Simulation summary

## periclase (magnesium oxide), lead-on-magnesium substitution, charge +2, no free-carrier scattering, 1e20 defects/cm³
PBEsol (partly with r2SCAN force constants) + T-matrix and Boltzmann transport results
remark: the same calculation in r2SCAN missed its lab check on dopants that give free carriers
avg. phonon-defect scattering rate (ΔM only, f = 2 THz): 17 ns⁻¹
avg. phonon-defect scattering rate (ΔM only, f = 3 THz): 710 ns⁻¹
avg. phonon-defect scattering rate (ΔM only, f = 4 THz): 130 ns⁻¹
avg. phonon-defect scattering rate (ΔM only, f = 6 THz): 42 ns⁻¹
avg. phonon-defect scattering rate (ΔM only, f = 8 THz): 25 ns⁻¹
avg. phonon-defect scattering rate (ΔM only, f = 12 THz): 20 ns⁻¹

## ZnTe [F-43m], C on Te's site, charge -2, no free-carrier scattering, 1e20 defects/cm³
HSE06 (partly with r2SCAN force constants) + T-matrix and Boltzmann transport results
remark: the same calculation in r2SCAN missed its lab check on dopants that give free carriers
avg. phonon-defect scattering rate (ΔM only, f = 0.5 THz): 0.070 ns⁻¹
avg. phonon-defect scattering rate (ΔM only, f = 1 THz): 1.2 ns⁻¹
avg. phonon-defect scattering rate (ΔM only, f = 1.5 THz): 8.5 ns⁻¹
avg. phonon-defect scattering rate (ΔM only, f = 2 THz): 33 ns⁻¹